Task: estimate the hybrid DFT (HSE06) result for the (Fᵢ + Sc_{Hf}) complex in monoclinic HfO₂ (remark: Sc_Hf–F_i can rearrange into a lower defect).
Answer: net spin moment (charge -2) 0 μB